First-principles data

diamond-structure Ge (Fd-3m) in which Ti replaces 1.56% of the atoms (N_Ti = 6.8×10²⁰ cm⁻³), periodically doped with neutral impurities, r2SCAN cell parameters from before doping, excluding SOC, CB edge read at the L point by HSE06 on r2SCAN geometries (remark: not checked against measurements; other states lie between the host-like edges) -> theoretical gap between occupied and unoccupied bands of the doped supercell at the sampled k-points 0.862 eV